Simulation summary

Calculations on the aqueous cleavage of the Ge-O bond of GeCl(OH)2-OGeH3 (a cluster model of GeO2) by water (3 further explicit waters, in pure water, associative path) with PBE0-D3(BJ)/SMD//B3LYP-D4 (remark: this method missed its lab check; in ωB97M-V/SMD it lies below a neighboring minimum, so is no barrier from that side) yield a Gibbs energy of the second transition state relative to the separated reactants (H transfer, 25 °C) of 16.6 kJ/mol and a Gibbs energy of the third transition state relative to the separated reactants (H transfer, 25 °C) of 8.3 kJ/mol.